Sr2PdZn (space group R3m, #160) by LDA => formation energy -0.45 eV per atom
ZrPtPdAu (space group Pmmm, #47) by r²SCAN+SOC => formation energy -0.67 eV per atom
Lu3ScS3O4 (space group Amm2) by optB86b-vdW (remark: doubtful: it includes the strain energy of another functional's geometry) => formation energy -3.03 eV per atom
CdZn4Se2Te3 (space group R3m, #160) by r2SCAN => formation energy -0.62 eV per atom
Ta2W2S7Se (space group P3m1, #156) by rVV10 => formation energy -0.81 eV per atom
Zn5In2S8 (space group I-4m2, #119) by r2SCAN => formation energy -0.90 eV per atom
As4Se3 (space group R-3m, #166) by vdW-DF3-opt1 => formation energy -0.09 eV per atom
La2MnO4 (space group I4/mmm, #139) by r²SCAN+rVV10 (remark: not the ground state) => formation energy -3.19 eV per atom
PtTe5 (space group Cmmm, #65) by rVV10 => formation energy -0.10 eV per atom
Cu2C (space group Fm-3m, #225) by r2SCAN => formation energy 0.86 eV per atom
Ni5ZnAl2 (space group Cmmm, #65) by SevenNet-l3i5 (machine-learned potential) => formation energy -0.47 eV per atom
YScCTe (space group P63mc, #186) by mBEEF => formation energy -1.00 eV per atom
CsHgBrCl2 (space group P21/m) by PBEsol+D3(BJ) (remark: doubtful: it includes the strain energy of another functional's geometry) => formation energy -1.29 eV per atom
Ti2NbMo3N6 (space group R3, #146) by r2SCAN => formation energy -1.03 eV per atom
Ba2RuH6 (space group Fm-3m, #225) by RPA@r²SCAN => formation energy -0.59 eV per atom
La4AsPBr4 (space group C2/m, #12) by HSE06+D3(BJ) => formation energy -2.15 eV per atom
SrIn2P2 (space group P63/mmc) by PET-OMat-S (machine-learned potential) => formation energy -0.62 eV per atom
BeAg2Br4 (space group I-42m, #121) by HSE06 => formation energy -0.84 eV per atom
TaVGe (space group Fmmm) by vdW-DF-C09 (remark: doubtful: it includes the strain energy of another functional's geometry) => formation energy -0.17 eV per atom
AuSbSe2 (space group R-3m) by r2SCAN => formation energy -0.06 eV per atom
RbScZnCl6 (space group P312, #149) by r2SCAN => formation energy -2.06 eV per atom
Rb2KPdF6 (space group I4/m, #87) by HSE06 => formation energy -2.27 eV per atom
Sc2AsS (space group P63/mmc) by rev-vdW-DF2 (remark: doubtful: it includes the strain energy of another functional's geometry) => formation energy -1.74 eV per atom
Pb2AlTaO6 (space group Fm-3m, #225) by r2SCAN => formation energy -2.47 eV per atom